Task: estimate the r2SCAN+U result for Ca2MnTiO6 (P21/c).
Answer: one-dimensional rms displacement of Ca atoms at 298 K 0.079 Å, one-dimensional rms displacement of Mn atoms at 298 K 0.051 Å, one-dimensional rms displacement of Ti atoms at 298 K 0.059 Å and one-dimensional rms displacement of O atoms at 298 K 0.075 Å

Task: estimate the r2SCAN result for C2A (Ca₂Al₂O₅) (Fmmm, #69).
Answer: one-dimensional rms displacement of Ca atoms at 298 K 0.077 Å, one-dimensional rms displacement of Al atoms at 298 K 0.070 Å and one-dimensional rms displacement of O atoms at 298 K 0.076 Å

Q: What does r2SCAN give for B₄Fe₂Mo (Immm, #71)?
A: The one-dimensional rms displacement of Mo atoms at 298 K is 0.047 Å, the one-dimensional rms displacement of Fe atoms at 298 K is 0.057 Å and the one-dimensional rms displacement of B atoms at 298 K is 0.062 Å.

Q: What does r2SCAN give for octalithium stannate (Li₈SnO₆) (R3̄, #148)?
A: The one-dimensional rms displacement of Li atoms at 298 K is 0.107 Å, the one-dimensional rms displacement of Sn atoms at 298 K is 0.058 Å and the one-dimensional rms displacement of O atoms at 298 K is 0.079 Å.

Q: What does r2SCAN+U give for Ca₃CoO₆Rh (P1̄, #2)?
A: The one-dimensional rms displacement of Ca atoms at 298 K is 0.079 Å, the one-dimensional rms displacement of Co atoms at 298 K is 0.096 Å, the one-dimensional rms displacement of Rh atoms at 298 K is 0.058 Å and the one-dimensional rms displacement of O atoms at 298 K is 0.091 Å.

Task: estimate the r2SCAN result for CsPr(SO4)2 (Pnna).
Answer: one-dimensional rms displacement of Cs atoms at 298 K 0.137 Å, one-dimensional rms displacement of Pr atoms at 298 K 0.104 Å, one-dimensional rms displacement of S atoms at 298 K 0.100 Å and one-dimensional rms displacement of O atoms at 298 K 0.124 Å

Q: What does r2SCAN+U give for CaO₄V₂ (C222₁, #20)?
A: The one-dimensional rms displacement of Ca atoms at 298 K is 0.070 Å, the one-dimensional rms displacement of V atoms at 298 K is 0.057 Å and the one-dimensional rms displacement of O atoms at 298 K is 0.068 Å.

Task: estimate the r2SCAN result for Sc3Ga5O12 (Ia-3d).
Answer: one-dimensional rms displacement of Sc atoms at 298 K 0.075 Å, one-dimensional rms displacement of Ga atoms at 298 K 0.063 Å and one-dimensional rms displacement of O atoms at 298 K 0.077 Å

Q: What does r2SCAN+U give for Fe₉O₁₀ (P1̄, #2)?
A: The one-dimensional rms displacement of Fe atoms at 298 K is 0.074 Å and the one-dimensional rms displacement of O atoms at 298 K is 0.077 Å.

Task: estimate the r2SCAN+rVV10 result for Cl₉Cs₅Nb₂S₄ (Immm, #71).
Answer: one-dimensional rms displacement of Cs atoms at 298 K 0.158 Å, one-dimensional rms displacement of Nb atoms at 298 K 0.118 Å, one-dimensional rms displacement of S atoms at 298 K 0.143 Å and one-dimensional rms displacement of Cl atoms at 298 K 0.150 Å

Task: estimate the r2SCAN+rVV10 result for FrAuSiS3 (C2/m).
Answer: one-dimensional rms displacement of Fr atoms at 298 K 0.182 Å, one-dimensional rms displacement of Au atoms at 298 K 0.151 Å, one-dimensional rms displacement of Si atoms at 298 K 0.138 Å and one-dimensional rms displacement of S atoms at 298 K 0.151 Å

Task: estimate the r2SCAN+rVV10 result for Br₈K₃Tl₅ (R3̄m, #166).
Answer: one-dimensional rms displacement of K atoms at 298 K 0.179 Å, one-dimensional rms displacement of Tl atoms at 298 K 0.189 Å and one-dimensional rms displacement of Br atoms at 298 K 0.188 Å